Computed values

PBEsol predicts that Zn diffusion along the coincidence interface of Ru(0001) with O-terminated α-quartz SiO2(0001) (matched at 13:4 surface cells, rotated by 13.9°, SiO2 strained by -0.9% and -0.9%) (remark: the same calculation in r2SCAN missed its lab check; an idealized interface; metastable, as the host can rebuild around the defect) has an E<sub>m</sub>^[2-1-10] (Zn interstitial/interstitialcy) of 1.10 eV and an E<sub>m</sub>^[01-10] (Zn interstitial/interstitialcy) of 1.10 eV.